Computed values

beta-Ga2O3 [C2/m], Fe on Ga's site next to interstitial H, charge +1, spin 5/2, on the Ga site with 6 O at a mean 2.00 Å, about Cs symmetry, nucleus: Ga with 4 O at 1.83 to 1.85 Å, 3.31 Å from the atom with the most spin, mean of 2 alike; hybrid DFT (HSE06) (remark: the isotropic part lacks core polarization); principal ⁶⁹Ga hyperfine value (smallest in size): 4.72 MHz; principal ⁶⁹Ga hyperfine value (middle in size): 5.25 MHz; principal ⁶⁹Ga hyperfine value (largest in size): 7.53 MHz